Calculated properties

Crystal, Space group, System, Functional, Remark, Result, experiment
PbTe2O5, "P2_1/c, #14", -, MACE-MPA-0 (machine-learned potential), -, Voigt–Reuss–Hill shear modulus 10.63 GPa; Hill-averaged Young's modulus 26.23 GPa; VRH Poisson's ratio 0.233; longitudinal wave velocity of the polycrystalline aggregate 2.308 km s⁻¹; aggregate shear-wave velocity V_S 1.361 km s⁻¹; elastic Debye temperature θ_D 166.5 K, -
zinc-blende InP, F-43m, +1.5% uniaxial strain along [110], GLLB-SC, -, harmonic mean of the directional hole effective masses 0.169 m₀, unstrained InP (F-43m): hole mass 0.6 m_e (300 K)
MnCu3N, P4/mmm, -, DFT-PBEsol, not the ground state, mean atomic volume 11 Å³/atom, -
MoAs2, C2/m, -, DFT-r2SCAN, -, density of states within about 0.2 eV of the Fermi energy 0.324 states/eV per atom, -